Simulation summary

- strontium calcium oxide (Sr₅CaO₆) (No. 12), (010) slab, 10.8 Å thick film: r²SCAN+D3(BJ) surface energy 1.4 J m⁻²
- W3Mo2 (R-3m), (0001) surface, 13.6 Å film: PET-MAD-S 1.6 (machine-learned potential) surface energy 3.7 J m⁻²